Simulation summary

| formula | space group | system | theory | surface energy per unit area [J/m^2] |
|---|---|---|---|---|
| MoSi2-type Hf2Cu | I4/mmm | (001) surface, another cut | r2SCAN+rVV10 | 2.15 |
| LiYCu2P2 | P-3m1 | (01-12) surface | DFT-r2SCAN | 0.83 |